Calculated properties

| Compound | Symmetry | Case | Method | Electron affinity (EA) [eV] |
|---|---|---|---|---|
| monoclinic sodium indium tungstate (110) surface | P2/c, #13 | terminated by a half layer of O over a half layer of O, WO, In, a half layer of O and 2 O, from the bulk band edges | DFT-r2SCAN | 4.47 |